1. Mg3BiSb5 (space group I212121), temperature: 900, bands: hse06: Boltzmann transport with scattering in proportion to the density of states (r2SCAN's bands fitted to HSE06's, with spin-orbit coupling) thermopower of the undoped material at 900 K with DOS-proportional scattering -415 uV/K
2. orthorhombic ordered Mg0.25Cd0.75Sb2 (space group C222, orthorhombic): hybrid DFT (HSE06) calculated min. direct gap 0.71 eV
3. orthorhombic ordered SnSe0.5S0.5 (space group Pmn21, orthorhombic): DFT (r2SCAN) D_calc 5.37 g/cm³, energy relative to competing phases 4 meV/atom, cohesive energy 3.47 eV atom⁻¹
4. tetragonal ordered PaSn2.5Ge0.5 (space group P4/mmm, tetragonal): DFT (r2SCAN) K_0 87 GPa